The (010) facet of CdSnZnO3 (cadmium tin zinc oxide) (P21/m) (thickness t = 8.8 Å) was studied in HSE06, where its surface energy equals 0.52 J/m2.

The (110) facet of Ra2LaOsO6 (radium lanthanum osmium oxide) (Fm-3m) (thickness t = 9.1 Å) was studied in r²SCAN (remark: not the ground state), where its work function equals 3.13 eV.

A neutral vacancy on the Rh sublattice (V_Rh) in Ca2RhPt3 intermetallic (R-3m) (supercell of 24 atoms) was studied in PBEsol, where its density of states within about 0.4 eV of the Fermi level equals 0.551 states/eV per atom.

The (100) facet of RhPd3 intermetallic (I4/mmm) (thickness t = 5.8 Å) was studied in HSE06, where its density of states within about 0.2 eV of the Fermi level equals 0.398 states/eV per atom, its spin polarisation near the Fermi level equals -32.56 % and its largest spin moment on one atom equals 1.602 μB.

The (010) facet of W4Mo4Cr intermetallic (Fmmm) (thickness t = 9.3 Å) was studied in HSE12s (remark: doubtful), where its density of states within about 0.2 eV of the Fermi level equals 0.479 states/eV per atom.

the (100) LuB2C surface (Pbam) (thickness t = 13.3 Å) was studied in HSE06, where its work function equals 3.27 eV.

Within r2SCAN+D3(BJ), Pt3Sb2 (platinum antimonide) (Ibam) is found to have a formation energy of -0.38 eV/atom.

AgAsO3 (R-3) was studied in r²SCAN (remark: doubtful: it includes the strain energy of another functional's geometry), where its formation energy equals -1.03 eV/atom.